DFT results

## amorphous InGaZnO4 of low density (5.24 g/cm³), 8 non-hydroxyl O atoms (those within 4 Å of the defect) at interstitial H (charge +1; as a hydroxyl; nearest metals Zn at 2.6 Å, In at 2.6 Å, In at 2.7 Å, Zn at 2.9 Å and Zn at 3.1 Å)
r²SCAN results
remark: not checked against measurements; a learned potential made the glass; without the cell's charged background, about 0.2 eV higher per unit of positive charge
average initial-state O 1s core-level binding energy shift relative to the same atoms in the defect-free structure: 0.23 eV